{"formula": "cubic PtBiS", "sg": "P213, No. 198", "xc": "DFT-PBEsol", "K0 [GPa]": 113}
{"formula": "triclinic P2OSeS", "sg": "P1, No. 1", "case": "on the lattice of As2OSeS", "xc": "DFT-r2SCAN", "remark": "without LO-TO splitting", "highest-frequency Γ mode without LO–TO splitting [1/cm]": 870}
{"formula": "rhombohedral ordered Mg0.2Cd0.8Se0.2Te0.8", "sg": "R3m, No. 160", "xc": "PET-OMAD-S+D3(BJ) (machine-learned potential)", "K0 [GPa]": 45}
{"formula": "tetragonal Ni2Sn", "sg": "P4/nmm, No. 129", "xc": "DFT-r2SCAN", "average volume per atom [Å^3/atom]": 14}